crystal & symmetry & system & functional & remark & result \\
\hline
ordered Cd$_{0.25}$Zn$_{0.75}$S & P3m1 & [0001]–[11-20] shear strain: +6.75% & GLLB-SC & - & direction-averaged hole mass m$_{h}$ (harmonic mean) 0.697 m_e \\
YScInN$_{3}$ & I4mm & - & DFT (PBEsol) & - & direction-averaged hole mass m$_{h}$ (harmonic mean) 0.378 m_e \\
ordered AlP$_{0.5}$As$_{0.5}$ & Cm & ε$_{biax}$ = -1.6% in the (001) plane & DFT (PBE) & - & direction-averaged hole mass m$_{h}$ (harmonic mean) 0.299 m_e; strain-induced change in total energy 6.185 meV/atom; avg. in-plane stress (+ = tension) -2.814 GPa \\
TiSiO4 & F222 & - & DFT (PBE) & doubtful & direction-averaged hole mass m$_{h}$ (harmonic mean) 2.286 m_e \\
calomel (HgCl) & - & ε$_{biax}$ = -2% in the (100) plane & r2SCAN meta-GGA & doubtful & direction-averaged hole mass m$_{h}$ (harmonic mean) 1.087 m_e \\
ReMo2TaS8 & Pmm2, orthorhombic & +1% biaxial strain in the (010) plane & PBE+D3(BJ) & - & direction-averaged hole mass m$_{h}$ (harmonic mean) 0.679 m_e; strain-induced change in total energy 2.764 meV/atom; avg. in-plane stress (+ = tension) 2.681 GPa \\
GeHfO$_{4}$ & Cmmm & - & PBE+U & - & direction-averaged hole mass m$_{h}$ (harmonic mean) 1.714 m_e \\
PbHgTe$_{2}$ & R3m & - & r2SCAN+D3(BJ) & - & direction-averaged hole mass m$_{h}$ (harmonic mean) 0.351 m_e \\
cubic AlF$_{3}$ & - & ε$_{biax}$ = -1% in the (001) plane & DFT-LDA & doubtful & direction-averaged hole mass m$_{h}$ (harmonic mean) 2.453 m_e \\
ordered MoS$_{0.5}$Se$_{1.5}$ & Pmn2$_{1}$ & ε$_{biax}$ = -2.4% in the (001) plane & rev-vdW-DF2 & - & direction-averaged hole mass m$_{h}$ (harmonic mean) 1.181 m_e; strain-induced change in total energy 17.32 meV/atom; avg. in-plane stress (+ = tension) -5.882 GPa \\
Al$_{2}$NP & P-6m2 & - & r2SCAN+rVV10 & doubtful & direction-averaged hole mass m$_{h}$ (harmonic mean) 1.195 m_e \\
PbAl$_{2}$ZrO$_{6}$ & R32 & - & DFT-LDA & - & direction-averaged hole mass m$_{h}$ (harmonic mean) 1.218 m_e \\